Simulation summary

Formula & Space group & System & Method & Remark & Result \\
\hline
ZrHfMo$_4$N$_6$ (zirconium hafnium molybdenum nitride) & P-3m1, No. 164 & - & LDA & - & density of states N(E) averaged over approximately E$_F$ ± 0.4 eV 0.347 states/eV per atom \\
intermetallic ZrFe$_4$Al$_8$ & I4/mmm, No. 139 & spins alternating (101) planes & GGA-PBEsol & doubtful: the average over energy may be far from the value at the Fermi level itself, and can even change the other way & density of states N(E) averaged over approximately E$_F$ ± 0.4 eV 0.959 states/eV per atom \\
TiTaC$_2$ (titanium tantalum carbide) & R-3m, No. 166 & - & r2SCAN+rVV10 & - & density of states N(E) averaged over approximately E$_F$ ± 0.4 eV 0.272 states/eV per atom \\
HfMo$_3$O$_8$ (hafnium molybdenum oxide) & Immm, No. 71 & - & GGA-PBE & - & density of states N(E) averaged over approximately E$_F$ ± 0.4 eV 0.403 states/eV per atom; spin polarisation of the electronic states near the Fermi level 65.96 % \\
HfVN2 & Ama2 & - & vdW-DF2 & - & density of states N(E) averaged over approximately E$_F$ ± 0.4 eV 0.485 states/eV per atom; spin polarisation of the electronic states near the Fermi level 3.29 %; maximum site-projected spin moment 0.838 μB \\
intermetallic Pd$_5$In & Pmm2, No. 25 & - & LDA & doubtful & density of states N(E) averaged over approximately E$_F$ ± 0.4 eV 0.951 states/eV per atom \\
In$_7$AlN$_6$Sb$_2$ & Pm, No. 6 & - & r²SCAN & - & density of states N(E) averaged over approximately E$_F$ ± 0.4 eV 0.140 states/eV per atom \\
NbRh2CuAl8 & Cmmm & - & PW91 & - & density of states N(E) averaged over approximately E$_F$ ± 0.4 eV 0.428 states/eV per atom \\
Co$_2$PdNiAs$_2$ (cobalt palladium nickel arsenide) & P-62m, No. 189 & - & LDA & doubtful & density of states N(E) averaged over approximately E$_F$ ± 0.4 eV 0.761 states/eV per atom \\
intermetallic Co$_6$Ag & P-3m1, No. 164 & - & LDA & - & density of states N(E) averaged over approximately E$_F$ ± 0.4 eV 1.006 states/eV per atom; spin polarisation of the electronic states near the Fermi level -38.35 %; maximum site-projected spin moment 1.621 μB \\
TiPtSe$_2$Te$_2$ & P3m1, No. 156 & - & r²SCAN & doubtful: the average over energy may be far from the value at the Fermi level itself, and can even change the other way & density of states N(E) averaged over approximately E$_F$ ± 0.4 eV 0.345 states/eV per atom \\
Fe3CoPt8 & P2/m & - & LDA & not the ground state & density of states N(E) averaged over approximately E$_F$ ± 0.4 eV 1.047 states/eV per atom; spin polarisation of the electronic states near the Fermi level -32.73 %; maximum site-projected spin moment 2.933 μB \\
Ti$_2$PtNiSi$_2$ (titanium platinum nickel silicide) & Pmn2$_1$, No. 31 & -1.5% biaxial strain in the (010) plane & GGA-PBEsol & - & density of states N(E) averaged over approximately E$_F$ ± 0.4 eV 0.445 states/eV per atom; energy relative to the unstrained structure 7.493 meV/atom; mean biaxial stress (tension positive) -5.764 GPa \\
Nb4CN3 & P-6m2 & - & r2SCAN+D3(BJ)-ATM & - & density of states N(E) averaged over approximately E$_F$ ± 0.4 eV 0.396 states/eV per atom \\
TaW$_3$S$_4$Se$_4$ & P3m1, No. 156 & -0.5% uniaxial strain along [1-100] & GFN1-xTB (tight binding) & - & density of states N(E) averaged over approximately E$_F$ ± 0.4 eV 0.262 states/eV per atom; energy relative to the unstrained structure 0.237 meV/atom; σ$_{uniaxial}$ (tensile > 0) -0.867 GPa \\
HfZrTi$_2$Si$_8$ (hafnium zirconium titanium silicide) & C222, No. 21 & - & LAK & - & density of states N(E) averaged over approximately E$_F$ ± 0.4 eV 0.307 states/eV per atom \\